Computed values

borosilicate glass (Si30B8O72 model, Si:B = 15:4), reaction B-O + H2 → B-H + H-O of one molecule with one B-O bond, one scissile bond (1.37 Å, chosen for a low TS), attacked B center bound to 3 O, leaving-group O to 1 B and 1 Si at 124° to the scissile bond; transition-state theory on r2SCAN+rVV10 (remark: not checked against measurements; the glass is a bond-switching model; no tunnelling or back reaction); log10(A/s⁻¹) at 25 °C (ZPE term included in A) 10.9; log10 rate coefficient (s⁻¹, molecule already at the bond, 400 °C) -3.0; log₁₀ of the pseudo-first-order rate constant per bond in s⁻¹, in equilibrium with gas at 1 bar and 400 °C -7.5; log10(A/s⁻¹) at 400 °C (ZPE term included in A) 10.9; log10 rate coefficient (s⁻¹, molecule already at the bond, 900 °C) 2.8; log₁₀ of the pseudo-first-order rate constant per bond in s⁻¹, in equilibrium with gas at 1 bar and 900 °C -1.5
amorphous-phase Na2Si2O5, reaction Na-O + NH3 → Na-NH2 + H-O of one molecule with one Na-O bond, one 2.2 Å Na–O bond picked for a low transition state and a low product, attacked Na bonded to 3 O, leaving O bonded to 1 Si and 2 Na at 87° and 145° to the bond; transition-state theory on r2SCAN+rVV10 (remark: not checked against measurements; a learned potential made the glass; other bonds change too; no tunnelling or back reaction); log10(A/s⁻¹) at 25 °C (ZPE term included in A) 14.1; log10(A/s⁻¹) at 400 °C (ZPE term included in A) 13.7; log10(A/s⁻¹) at 900 °C (ZPE term included in A) 13.6
amorphous-phase ZnSnO3, reaction Zn-O + H2O → Zn-OH + H-O of one molecule with one Zn-O bond, one typical site: 1.99 Å bond, attacked Zn with 4 O neighbors, leaving O with 4 Zn neighbors, angles to the bond 90°, 109° and 113°; transition-state theory on r2SCAN+rVV10 (remark: not checked against measurements; a learned potential made the glass; other bonds change too; includes the molecule's move from another atom, where it may react more easily; rough, as the saddle's unstable mode wasn't resolved; no tunnelling or back reaction); log10(A/s⁻¹) at 25 °C (ZPE term included in A) 13.9; log10(A/s⁻¹) at 400 °C (ZPE term included in A) 13.3; log10(A/s⁻¹) at 900 °C (ZPE term included in A) 13.1
amorphous InGaZnO4, reaction Zn-O + H2S → Zn-SH + H-O of one molecule with one Zn-O bond, at one 1.97 Å bond picked for a low transition state and for a low product, with the attacked Zn bonded to 4 O, and the leaving O to 2 Zn and 2 In at angles of 84°, 113° and 166° to the bond; transition-state theory on r2SCAN+rVV10 (remark: not checked against measurements; a learned potential made the glass; other bonds change too; includes the molecule's move from another atom, where it may react more easily; the attacked bond doesn't fully break; no tunnelling or back reaction); log10(A/s⁻¹) at 25 °C (ZPE term included in A) 14.0; log10(A/s⁻¹) at 400 °C (ZPE term included in A) 13.3; log10(A/s⁻¹) at 900 °C (ZPE term included in A) 13.1